Cr2MnSe4 (P-1), neutral H_i, 28-atom cell
functional: r2SCANh
calculated largest spacing between adjacent energy levels near the Fermi level: 1.097 eV
calculated energy separation between the highest filled and lowest empty states: 1.097 eV
total spin moment per cell: 1 Bohr magnetons
maximum site-projected spin moment: 4.352 Bohr magnetons

ZnGaAlS4 (I-4), Cd substituting for Zn, 1 in 5
functional: hybrid DFT (HSE06)
calculated largest spacing between adjacent energy levels near the Fermi level: 3.942 eV
calculated energy separation between the highest filled and lowest empty states: 3.942 eV

CsAcS2 (R-3m)
functional: TASK
calculated largest spacing between adjacent energy levels near the Fermi level: 4.280 eV
calculated energy separation between the highest filled and lowest empty states: 4.280 eV

Al4BaS6Se (P1), middle pair
functional: DFT (r2SCAN)
calculated largest spacing between adjacent energy levels near the Fermi level: 3.442 eV
calculated energy separation between the highest filled and lowest empty states: 3.442 eV

AlLuO6Y2 (R-3), neutral V_Y, 30-atom cell
functional: ωB97X
remark: doubtful: the moment doesn't fit the electron count, so bands are partly filled on this k-mesh
calculated largest spacing between adjacent energy levels near the Fermi level: 3.973 eV
calculated energy separation between the highest filled and lowest empty states: 0.000 eV
total spin moment per cell: 2.5 Bohr magnetons
maximum site-projected spin moment: 0.645 Bohr magnetons

Br6CdK4 (R-3c)
functional: hybrid DFT (HSE06)
calculated largest spacing between adjacent energy levels near the Fermi level: 4.483 eV
calculated energy separation between the highest filled and lowest empty states: 4.483 eV

α-AlF6Na3, Ga_Al, 1 in 4
functional: hybrid DFT (HSE06)
calculated largest spacing between adjacent energy levels near the Fermi level: 8.883 eV
calculated energy separation between the highest filled and lowest empty states: 8.883 eV

Ba4BrFN2 (R-3m)
functional: hybrid DFT (HSE06)
calculated largest spacing between adjacent energy levels near the Fermi level: 1.950 eV
calculated energy separation between the highest filled and lowest empty states: 1.950 eV